First-principles data

| crystal | symmetry | system | functional | remark | calculated band gap [eV] |
|---|---|---|---|---|---|
| monoclinic InGaSe2I2 | Cm | (010) biaxial strain, ε = +1.5% | rVV10 | - | 0.70 |
| rhombohedral CsZnCdBO3Cl2 | R3 | - | PBEsol0 | - | 5.54 |
| trigonal GeSi2 | P-3m1 | (0001) biaxial strain, ε = -3% | evGW0@r2SCAN | - | 0.77 |
| hexagonal vanadium(II) selenide (VSe) | P6_3/mmc | uniaxially strained by +2% along [0001] | MN12-SX | not the ground state | 2.45 |
| LaYAgMg | P4mm | - | SCAN+rVV10 | - | 0.00 |
| tetragonal BaZnSiGe2 | I4mm | - | TASK | - | 0.00 |
| L12 HfPt3 | Pm-3m | - | r2SCAN+SOC | - | 0.00 |
| trigonal Co2AlGe2 | P-3m1 | (0001) biaxial strain, ε = +1% | HSEsol+SOC | - | 0.00 |